First-principles data

Ge2SeS (Pmc2_1) | r2SCAN meta-GGA | fixed-lattice dE_VBM/dT at 300 K 0.14 meV/K | VBM ZPR (fixed lattice) 34 meV | phonon-induced shift of the valence band top at T = 300 K in a fixed cell 60 meV
PrCuPb (P6_3/mmc), mobile electrons | r²SCAN with spin–orbit coupling (remark: The undoped crystal's own electrons and holes change the coefficient by 10 μV/K or more up to 10²¹ per cm³ at 300 K, up to 10²¹ at 600 K and up to 10²¹ at 900 K, and the second set's often at heavier doping and lower temperature too. Those values hang on the overlap, and on giving electrons and holes the same relaxation time. r2SCAN can close a real gap. In the DFT code and without spin-orbit coupling, HSE06 gives these bands no gap) | peak thermoelectric power factor per relaxation time at 300 K 1.9 ×10¹⁰ W/(m K² s) | peak thermoelectric power factor per relaxation time at 600 K 5.4 ×10¹⁰ W/(m K² s) | peak thermoelectric power factor per relaxation time at 900 K 10 ×10¹⁰ W/(m K² s)